DFT results

- W2TiGeSi5 (space group I4mm), +1% biaxial strain in the (001) plane: r2SCAN+rVV10 N(E) within ~0.2 eV of EF 0.226 states/eV per atom